Calculated properties

At the DFT-PBEsol level, ScHfFeGe2 (C2/m) shows a bulk modulus of 144 GPa.

At the MACE-MPA-0 (machine-learned potential) level, Ti2SiMoC4 (P3m1) shows a bulk modulus of 152 GPa.